Computed values

According to DFT (PBEsol), tetragonal AgY2 intermetallic in No. 123 has a frequency of the lowest Γ-point optical mode (negative values denote imaginary frequencies) of 62.46 cm-1, a phonon-limited basal-plane resistivity at 300 K of 31.93 uOhm cm, a phonon contribution to the c-axis resistivity at 300 K of 114.2 uOhm cm, an electron-phonon interaction constant lambda of 0.455 and an electron MFP at 300 K of 3.766 nm.
According to DFT (r2SCAN), trigonal BeZn3S3Te in No. 156 has a frequency of the lowest Γ-point optical mode (negative values denote imaginary frequencies) of 41.93 cm-1.
According to PET-MAD-S 1.6 (machine-learned potential), Li2SnO3 in Cmc21 has a frequency of the lowest Γ-point optical mode (negative values denote imaginary frequencies) of 105.8 cm-1, a Tr(κL)/3 at 300 K of 7.022 W/m·K and an isotopically pure lattice thermal conductivity κ_pure at 300 K, averaged over x, y and z of 7.152 W/m·K.
According to PET-OMat-S (machine-learned potential), orthorhombic NbPt intermetallic in No. 51 has a frequency of the lowest Γ-point optical mode (negative values denote imaginary frequencies) of 93.10 cm-1.